DFT results

formula, space group, case, method, remark, result
monoclinic ZrO2, "P21/c, No. 14", scandium-titanium pair (Sc_Zr–Ti_Zr), HSE06, the host may rearrange around Sc_Zr–Ti_Zr(+1), binding energy (positive if they attract) (Sc_Zr(0) + Ti_Zr(+1) → Sc_Zr–Ti_Zr(+1)) 0.11 eV
β-Ga2O3, C2/m, C on O's site next to Hf on Ga's site, PBE0, the host may rearrange around C_O–Hf_Ga(+3); the host may rearrange around C_O(+2), binding energy (positive if they attract) (C_O(+2) + Hf_Ga(+1) → C_O–Hf_Ga(+3)) -1.21 eV
θ-Al2O3, "C2/m, No. 12", hafnium-magnesium pair (Hf_Al–Mg_Al), r2SCAN, -, binding energy (positive if they attract) (Hf_Al(+1) + Mg_Al(-1) → Hf_Al–Mg_Al(0)) 0.68 eV; binding energy (positive if they attract) (Hf_Al(0) + Mg_Al(-1) → Hf_Al–Mg_Al(-1)) 0.18 eV; binding energy (positive if they attract) (Hf_Al(-1) + Mg_Al(-1) → Hf_Al–Mg_Al(-2)) -0.17 eV
InGaZnO4, P2/m, "Al on Zn's site next to a vacancy of Zn, an ordered alloy", HSE06, the host may rearrange around v_Zn(0), binding energy (positive if they attract) (between neutral defects) 2.39 eV
monoclinic HfO2, P21/c, Ca on Hf's site next to Sn on Hf's site, PBE0, -, binding energy (positive if they attract) (Ca_Hf(-2) + Sn_Hf(0) → Ca_Hf–Sn_Hf(-2)) 0.12 eV
Si, -, germanium-nickel pair (Ge_Si–Ni_i), HSE06, Ge_Si–Ni_i(+1) is lower with its parts further apart, binding energy (positive if they attract) (Fermi level at the valence band's top) -0.07 eV
rutile TiO2, "P42/mnm, No. 136", magnesium-hydrogen pair (Mg_Ti–H_i), HSE06, sensitive to the host's soft mode, binding energy (positive if they attract) (Mg_Ti(-2) + H_i(+1) → Mg_Ti–H_i(-1)) 0.09 eV
alpha-quartz GeO2, "P3121, No. 152", phosphorus-vacancy pair (P_Ge–Vac_O), HSE06, P_Ge–v_O(+3) has rearranged away from the named sites; P_Ge–v_O(+3) may not be converged, binding energy (positive if they attract) (Fermi level at the host's own trapped hole's level) -0.97 eV
low quartz (SiO2), -, hafnium-sulfur pair (Hf_Si–S_O), HSE06, some electrons of Hf_Si–S_O(-2) may be the host's own; the host may rearrange around Hf_Si–S_O(-2), binding energy (positive if they attract) (Hf_Si(-1) + S_O(0) + e⁻ → Hf_Si–S_O(-2)) 1.53 eV
cubic Y2O3, Ia-3, Hf on Y's site next to a vacancy of Y, HSE06, the host may rearrange around Hf_Y–v_Y(+2); the host may rearrange around v_Y(+1), binding energy (positive if they attract) (Hf_Y(+1) + v_Y(+1) → Hf_Y–v_Y(+2)) 0.11 eV
BN, F-43m, C on B's site next to Mg on B's site, HSE06, -, binding energy (positive if they attract) (C_B(+1) + Mg_B(0) → C_B–Mg_B(+1)) 0.29 eV; binding energy (positive if they attract) (C_B(+1) + Mg_B(-1) → C_B–Mg_B(0)) 0.80 eV; binding energy (positive if they attract) (C_B(-1) + Mg_B(-1) → C_B–Mg_B(-2)) 0.06 eV
2H-WS2, "P63/mmc, No. 194", nitrogen-hydrogen pair (N_S–H_i), HSE06, -, binding energy (positive if they attract) (Fermi level at the valence band's top) 2.79 eV; binding energy (positive if they attract) (Fermi level at mid-gap) 3.01 eV; binding energy (positive if they attract) (Fermi level at the conduction band's bottom) 2.19 eV; binding energy (positive if they attract) (between neutral defects) 3.81 eV